DFT results

Mg2Ni2Zn (P4/mbm) by DFT-r2SCAN → Ni–Ni nearest-neighbor distance 2.30 Å, distance between the nearest nickel and zinc atoms 2.37 Å, distance between the nearest magnesium and nickel atoms 2.62 Å
ZnInAsTe (R3m) by r2SCAN+rVV10 → calculated minimum direct energy gap 0.66 eV, calculated band-gap energy (incl. SOC) 0.47 eV